DFT results

formula & symmetry & system & method & remark & thermopower S with 1e+18 carriers/cm³ at 300 K [μV/K] & thermopower S with 1e+19 carriers/cm³ at 300 K [μV/K] & thermopower S with 1e+20 carriers/cm³ at 300 K [μV/K] & thermopower S with 1e+21 carriers/cm³ at 300 K [μV/K] \\
\hline
double perovskite Sr$_2$NdTaO$_6$ & - & p-type conduction & r2SCAN + spin-orbit coupling & The holes are so heavy that they may hop rather than move in bands, which the calculation assumes & 790 & 592 & 394 & 199 \\
MgZnTeSe & R3m & p-type conduction & r2SCAN + spin-orbit coupling & - & 427 & 238 & 87 & 26 \\